First-principles data

With r²SCAN, we obtain for Ti2NbO6 in #65 a ΔEf of -3.14 eV per atom.
With r²SCAN, we obtain for Hf5Nb5C9 in Cm (no spin) a ΔEf of -0.88 eV per atom.
Calculations on SrNi3 in #166 with PBEsol yield a ΔEf of 0.00 eV per atom.
With r2SCAN+rVV10, we obtain for AsSe2 in #12 a ΔEf of -0.08 eV per atom.